DFT results

| crystal | space group | experiment | method | shear elastic modulus [GPa] | Young's modulus [GPa] |
|---|---|---|---|---|---|
| Na2Si3O7 | Cmc21 | - | r2SCAN | 35 | 88 |
| Ni2Cu49Ge6 | R-3 | - | r2SCAN | 51 | 139 |
| Zn22Be3S24 | P1 | - | r2SCAN | 35 | 90 |
| SmRh2Si2 | I4/mmm | - | r2SCAN | 96 | 239 |
| Li2MgGeTe4 | I-42m | - | r2SCAN+rVV10 | 11 | 30 |
| Co3PtN | Cmcm | - | r2SCAN | 57 | 154 |
| ZrAsP | Pnma | - | r2SCAN | 78 | 192 |
| RaGe3 | R-3m | - | r2SCAN+rVV10 | 35 | 86 |
| Ta3AsS6 | P6322 | - | r2SCAN+rVV10 | 57 | 141 |
| Ca2BiVO6 | Cmc21 | - | r2SCAN | 32 | 82 |
| SnSi9 | Imm2 | - | r2SCAN | 62 | 151 |
| MgPtAu4Sc2O8 | C2/m | - | r2SCAN | 43 | 118 |
| Rb4Zr5O12 | R-3 | - | r2SCAN+rVV10 | 34 | 89 |
| Sc2W2C3N | R-3m | - | r2SCAN | 135 | 349 |
| Ta8Pt2C7 | P-3m1 | - | r2SCAN | 130 | 341 |
| Na2AuB5O9 | P212121 | - | r2SCAN | 49 | 119 |
| ScReN3 | Cmcm | - | r2SCAN | 140 | 358 |
| SiB2S | I-42d | - | r2SCAN | 147 | 325 |
| CoScAlO4 | P2/m | - | r2SCAN+U | 76 | 200 |
| Th2O2S | P-3m1 | - | r2SCAN | 66 | 174 |
| Ta5B6 | Cmmm | - | r2SCAN | 228 | 549 |
| Fe2BeB2 | P4/mbm | - | r2SCAN | 170 | 412 |
| ordered ZnSe0.5S0.5 | P-4m2 | - | r2SCAN | 33 | 85 |
| half-Heusler HfNiSn | F-43m | shear modulus 65.9 GPa (half-Heusler, isotropic polycrystal, printed as c44, RUS), Young's modulus 161.1 GPa (half-Heusler, polycrystal, RUS) | r2SCAN | 86 | 215 |
| Pb2PdMoO6 | P21/m | - | r2SCAN+rVV10 | 21 | 53 |
| PdCu2Be3 | P-3m1 | - | r2SCAN | 64 | 170 |
| filled skutterudite PrOs4As12 | - | - | r2SCAN | 89 | 222 |
| YCdAsSe | P3m1 | - | r2SCAN+rVV10 | 23 | 62 |
| Sr23SiO24 | Cm | - | r2SCAN | 47 | 119 |
| MnCdZn14Ge16As24P8 | P1 | - | r2SCAN | 44 | 110 |
| LiMo2Ga3 | P4132 | - | r2SCAN | 83 | 212 |
| GdSn22SbO48 | Cmm2 | - | r2SCAN | 95 | 247 |